Computed values

Crystal; Space group; Case; expt.; Method; Remark; Result
KRhTe2; No. 160; (11-20) surface, film thickness 6.1 Å; -; HSE06 hybrid DFT; -; E_vac − E_CBM 3.25 eV
BaCuSn; P4/nmm; (100) surface, 11.7 Å film; -; BEEF-vdW; -; vacuum work function 3.13 eV
Mo2Se8TiW; No. 25; neutral Se vacancy (next to 2 Mo and 1 Ti), 24 atoms per supercell, pure elements as reference; -; rVV10; -; E_form 2.11 eV
AuCuO4Rb10Te2; No. 139; -; -; PBEsol+D3(BJ); doubtful; reciprocal of the direction-averaged inverse hole effective mass 2.869 m0
Pb7SSe5Te; Cm; neutral Pb vacancy (site 5 of 7), 42-atom cell, from the pure elements; -; DFT (PBEsol); -; E_form 2.13 eV
AgGa2NaS4; No. 82; neutral Ga vacancy (site 2 of 2), 32-atom supercell; -; HSE12; -; "calculated largest energy gap near the Fermi level 2.346 eV; calculated energy of the lowest unoccupied state relative to the highest occupied state 0.219 eV; total magnetic moment per cell 3 μ_B; largest atomic spin magnetic moment 0.300 μ_B"
MgF2; Pbcn; -; MgF2 (P42/mnm): optical gap 11.8 eV (single crystal); HSE06 hybrid DFT; -; calculated E_g 9.57 eV
GeO4Sr2; No. 14; Au substituting for Ge, 1 out of 4; -; r2SCAN+D3(BJ)-ATM; -; "total magnetic moment per cell 1 μ_B; largest atomic spin magnetic moment 0.318 μ_B"
BiClSe; No. 62; -; -; r2SCAN meta-GGA; -; mean atomic volume 29.4 Å³/atom
NbRu2Ti; No. 123; neutral Ti on the Nb site, 32 atoms per supercell, pure elements as reference; -; PET-OMat-S (machine-learned potential); -; E_form -1.11 eV
AgAlMg2Te4; No. 121; Ti substituting for Al, 1 out of 5; -; r2SCAN+rVV10; -; substitution energy E_sub 0.27 eV
CuRb2Se4Ta; No. 70; (0 1 0) surface, film thickness 6.9 Å; -; r2SCAN meta-GGA; -; valence band maximum below the vacuum level 4.44 eV